First-principles data

tetragonal YCuNiGe2 (I-4m2); r2SCAN meta-GGA; density of states within about 0.2 eV of the Fermi energy: 0.375 states/eV per atom; direction-averaged ωp: 5.456 eV; in-plane Drude plasma frequency: 4.804 eV; ħω_p,c: 6.569 eV; mean ρ0 × λ over crystal directions: 12.18 10⁻¹⁶ Ω m²; in-plane ρλ product: 15.33 10⁻¹⁶ Ω m²
VMoIrRh (Pmmm); HSE06 hybrid DFT; density of states within about 0.2 eV of the Fermi energy: 0.656 states/eV per atom; mean Fermi speed: 6.107 10⁵ m/s; Hill shear modulus: 152.0 GPa; aggregate Young's modulus Y (VRH): 391.8 GPa; Hill-averaged Poisson ratio: 0.288; longitudinal sound velocity vl (polycrystalline): 6.215 km/s
PtAl4 (I4/mmm); MS1; density of states within about 0.2 eV of the Fermi energy: 0.333 states/eV per atom
orthorhombic HfSn2 (Cmcm), -0.75% (001) biaxial strain; r2SCAN meta-GGA; density of states within about 0.2 eV of the Fermi energy: 0.324 states/eV per atom; strain energy: 1.097 meV atom⁻¹; average in-plane stress (σxx + σyy)/2 (tensile > 0): -0.960 GPa
tetragonal ZrWCoSi2 (I-4m2); AM05; density of states within about 0.2 eV of the Fermi energy: 0.887 states/eV per atom; spin polarization near the Fermi level: -32.63 %; highest spin magnetic moment among all atomic sites: 0.819 μB
hexagonal AlZr3 (P6_3/mmc); DFT (PBEsol); density of states within about 0.2 eV of the Fermi energy: 0.848 states/eV per atom
rhombohedral In4NP2As (R3m), P = 8 GPa; DFT-LDA; density of states within about 0.2 eV of the Fermi energy: 0.081 states/eV per atom
monoclinic Ca2AuCu3 (Cm), lattice fixed to that of Ca2AuZn3; DFT (PBEsol); density of states within about 0.2 eV of the Fermi energy: 0.390 states/eV per atom; direction-averaged ωp: 4.830 eV; mean ρ0 × λ over crystal directions: 15.09 10⁻¹⁶ Ω m²